DFT results

| Crystal | System | Functional | Remark | Segregation energy from a substitutional site in bulk WSi2 (negative if bound) [eV] |
|---|---|---|---|---|
| Ti replacing W at the coincidence heterointerface of the tetragonal polymorph of WSi₂, (110) face, and the N-terminated (111) face of TiN | substituting at the most open W lattice site, areal density one solute per 0.71 nm², 4:9 cell matching, rotation angle 0.2°, TiN in-plane strains of 1.2% and 0.4% | r²SCAN | not checked against measurements; an idealized interface, with no sites tried inside the TiN | 0.47 |
| B replacing Si at the (211) twin in C11b-structured WSi₂ | solute at the Si site with the most free volume, 1 atom per 0.85 nm² | r²SCAN | not checked against measurements | -0.14 |
| Cu substituting for Si at the coincidence interface of tetragonal WSi2(110) with Ta-terminated WC-type TaN(0001) | substituting for Si 1.4 Å from the interface plane, one solute atom per 0.71 nm², matched at 4:9 surface cells, rotated by 0.2°, TaN strained by 3.1% and 2.3% | r²SCAN | not checked against measurements; an idealized interface, with no sites tried inside the TaN | -0.32 |